Simulation summary

ωB97X-D3(BJ) predicts that gaseous SeH(tBu) (name: (tert-butyl)hydridoselenium) has a Hirshfeld partial charge on selenium of -0.06 e, a Hirshfeld partial charge on the terminal hydrogen bound to the central selenium of 0.03 e and a Hirshfeld charge of the tBu ligand of 0.02 e.
DFT-PBEsol gives a Ru antisite on the Al site in Al1 Ru1 (Pm-3m) a m_loc(Ru defect), sign relative to the total moment of the cell of 1.11 μB.